Simulation summary

PBEsol at r2SCAN's lattice run on ordered Hf0.5Zr0.5O2 (space group Pc), N–Ta defect pair (NO–TaHf), polar o-phase, alternating Hf/Zr (001) layers, q = +2, 3-coordinate O site, defect point group C1 finished: bond length N-O (at the defect) = 1.517 Å